Calculated properties

Crystal & System & Method & Remark & ⁶⁷Zn quadrupole coupling C_Q (eQV_zz/h) [MHz] \\
\hline
amorphous InGaZnO4 & Zn atom (bonded to 5 O; to 4 O without the defect; 2.48 Å from the defect) at interstitial H (charge -1; as a hydroxyl; nearest metals Zn at 2.3 Å, Zn at 2.5 Å, Ga at 2.6 Å, Zn at 2.6 Å and Ga at 2.7 Å) & LAK on r²SCAN geometries & such values missed their lab check; a learned potential made the glass; metals trap two of the electrons, and in HSE06 such forms are almost never as stable as charge +1 & 18.0 \\